{"compound": "CoIn2", "space_group": "Fddd", "system": "(010) surface, 4.7 Å film", "method": "HSEsol", "calculated energy gap [eV]": 0.00}
{"compound": "Al5P2Sb3(100) slab", "space_group": "Imm2", "system": "6.2 Å thick film", "method": "PBEsol", "calculated energy gap [eV]": 0.00}
{"compound": "Au4Ag5In", "system": "slab cut parallel to the (100) plane, ~7 Å thick, indexed on the ordered crystal's axes, outermost Ag replaced by Li", "method": "vdW-DF-C09", "calculated energy gap [eV]": 0.00}
{"compound": "GaAl2B2As5(11-20) slab", "space_group": "R3m", "system": "3.8 Å thick film", "method": "HSE06", "calculated energy gap [eV]": 1.77}
{"compound": "Cs4CrTe4", "space_group": "I-42m", "system": "(110) surface, 21.2 Å film", "method": "HSE06", "remark": "doubtful: the step to a band edge, which was taken from another method's bands, may not hold here", "calculated energy gap [eV]": 1.15}
{"compound": "Hf2NiZnN(100) slab", "space_group": "P4/nmm", "system": "10.2 Å thick film", "method": "HSE12", "calculated energy gap [eV]": 0.00}
{"compound": "CuGa2AsSe2(100) slab", "space_group": "Cmc2_1", "system": "11.9 Å thick film", "method": "r2SCAN+D3(BJ)-ATM", "calculated energy gap [eV]": 0.87}
{"compound": "AuAg8(100) slab", "space_group": "I4/mmm", "system": "8.6 Å thick film", "method": "HSE06", "calculated energy gap [eV]": 0.00}
{"compound": "BaNi2Si(100) slab", "space_group": "Pmmn", "system": "8.0 Å thick film", "method": "LDA", "calculated energy gap [eV]": 0.00}
{"compound": "Cs2Ag2CrTe4", "space_group": "C2/m", "method": "HSE12s", "calculated energy gap [eV]": 0.00}
{"compound": "HfPdCu", "system": "slab cut parallel to the (110) plane, t ≈ 7 Å, outermost Cu atoms replaced with Zn", "method": "PBEsol", "calculated energy gap [eV]": 0.00}
{"compound": "Cu2ZnSiS3Te", "space_group": "Cm", "method": "HSE06", "calculated energy gap [eV]": 1.90}